First-principles data

crystal, space group, measured, functional, result
C12H8IN3, P-1, -, r2SCAN+rVV10, shear modulus G 5.2 GPa; elastic modulus 13.7 GPa; Poisson's ratio σ 0.33; ρ 2.03 g cm⁻³; bulk modulus of elasticity 12.6 GPa; Ranganathan–Ostoja-Starzewski anisotropy index 3.6
Zr2Pt9Bi, P4/mmm, -, DFT-r2SCAN, density of states at the Fermi level 0.32 per eV per atom
Ta4Rh5As5, I-4, -, DFT-r2SCAN, "per-atom electron population of the occupied As(4p) states 3.7; arsenic 4p band centre (filled states only, valence band top at zero) -3.44 eV"
γ-eucryptite (LiAlSiO4), -, "LiAlSiO4 (eucryptite): size of the birefringence = 0.014 (at 589 nm); LiAlSiO4 (α-eucryptite): refractive index = 1.572 (single crystal, at 589 nm, single value)", r2SCAN shifted to the HSE06 gap, long-wavelength index of refraction 1.54; clamped-ion dielectric permittivity ε(∞) 2.39; refractive index at a wavelength of 589 nm 1.55; Δn(λ → ∞) 0.007; Δn(589 nm) 0.007; Abbe value 79